Simulation summary

A (11-20)-oriented surface of PtRu (P-6m2, #187) (d_slab = 8.2 Å) was studied in DFT-LDA, where its calculated VBM–CBM gap equals 0.00 eV.
AlGaSb2 (P-4m2, #115) was studied in DFT (PBEsol), where its cell length a equals 4.343 Å, its c lattice constant equals 6.139 Å, its D_calc equals 4.879 g cm⁻³, its mean NN distance equals 2.656 Å and its average bond length from Ga to its 4 closest atoms equals 2.653 Å.
A neutral Cu interstitial in InGaAlSb3 (Cm) (36-atom cell, from the pure elements) was studied in DFT (PBEsol), where its E_form equals 1.47 eV.
Within DFT (PBE), a thin (11-20)-oriented layer of aluminium nitride (AlN) (~8 Å thick, outermost Al replaced by In) is found to have a calculated VBM–CBM gap of 0.91 eV.
Within PBE+D3(BJ), a neutral S self-interstitial in SnTiS3Se (P3m1, #156) (vs. pure elements, 24 atoms/cell) is found to have an E_form of 1.44 eV.
Within PBE+D3(BJ), a (11-20)-oriented surface of In2AsSb (R3m, #160) (d_slab = 8.9 Å) is found to have an electron affinity (EA) of 3.81 eV.
Within PBE+D3, Al3Ga2As4Sb (R3m, #160) (remark: doubtful: it includes the strain energy of another functional's geometry) is found to have an E_f of -0.35 eV atom⁻¹.
A neutral Al-on-As antisite (next to 3 Al and 1 Ga) in GaAl3PAs3 (R3m) (32-atom cell, from the pure elements) was studied in DFT (PBE), where its E_form equals 2.94 eV.